First-principles data

DFT (PBEsol) gives Au₂Nb (space group Cmmm) a bulk modulus of 208 GPa.
DFT (PBEsol) gives Al₅Ni₂RhRu₂ (space group P4mm) a bulk modulus of 197 GPa.
DFT (PBEsol) predicts that ordered CaSnAs₀.₅P₀.₅ (space group P4mm) has a bulk modulus of 48 GPa.
PET-OMat-S (machine-learned potential) predicts that Fe₃MnCa₂C₄ (space group C2) has a bulk modulus of 186 GPa.
DFT (PBEsol) gives SnCdTe₂ (space group P4/mmm) a bulk modulus of 52 GPa.
HISS predicts that Sn₂Ru (space group I4/mcm) has a bulk modulus of 150 GPa.
PET-OMAD-S (machine-learned potential) predicts that Pt₁₀MoTa₅ (space group Immm) has a bulk modulus of 256 GPa.
PET-OMat-S (machine-learned potential) predicts that Y₃GeTe₂ (space group Immm) has a bulk modulus of 59 GPa.
MACE-MPA-0 (machine-learned potential) predicts that AlGa3O4 (space group C2) has a bulk modulus of 90 GPa.
MACE-MPA-0 (machine-learned potential) gives LiSr4Nb3O12 (space group Im-3m) a bulk modulus of 118 GPa.
PET-OMat-S (machine-learned potential) gives Mg4GaPb (space group P4/mmm) a bulk modulus of 39 GPa.
PET-OMat-S (machine-learned potential) gives ScRu4Sn3 (space group I4/mmm) a bulk modulus of 172 GPa.